We ran r2SCAN+rVV10 on Rh₇Ag (Fm3̄m) and found that its electronic density of states near the Fermi level (within about 0.2 eV) is 1.434 states/eV per atom.

When HfWVTe₆ (P3m1) is calculated with LDA, the electronic density of states near the Fermi level (within about 0.2 eV) is 0.537 states/eV per atom, the spin polarization near EF is 21.21 % and the largest atomic spin magnetic moment is 1.008 μB.

We ran LDA on CeCu3B (Pm-3m) (on the lattice of CeRh3B) (remark: doubtful) and found that its electronic density of states near the Fermi level (within about 0.2 eV) is 2.735 states/eV per atom and its largest atomic spin magnetic moment is 0.758 μB.

We ran revTPSS on ReMoO₆ (P4/mmm) and found that its electronic density of states near the Fermi level (within about 0.2 eV) is 0.159 states/eV per atom.

We ran r2SCAN on YCr₂Si₂ (I4/mmm) ((001) biaxial strain, ε = +2%) and found that its electronic density of states near the Fermi level (within about 0.2 eV) is 0.426 states/eV per atom and its largest atomic spin magnetic moment is 2.667 μB.

When La₅As₄Bi (I4/mmm) ([110] axis strained uniaxially by -2%) is calculated with WC, the electronic density of states near the Fermi level (within about 0.2 eV) is 0.098 states/eV per atom.

When Ti₂CdCl₄ (C2/m) (lattice fixed to that of Ti₂CdBr₄) is calculated with PBEsol, the electronic density of states near the Fermi level (within about 0.2 eV) is 0.396 states/eV per atom, the Voigt–Reuss–Hill shear modulus is 7.91 GPa, the Hill-averaged Young's modulus is 17.02 GPa, the ν (Hill average) is 0.075, the speed of sound (longitudinal, polycrystalline) is 2.390 km/s and the polycrystalline shear wave velocity is 1.620 km/s.

When WRh₃ (I4/mmm) is calculated with r2SCAN+rVV10, the electronic density of states near the Fermi level (within about 0.2 eV) is 0.653 states/eV per atom and the energy relative to the P63/mmc phase is 43.42 meV/atom.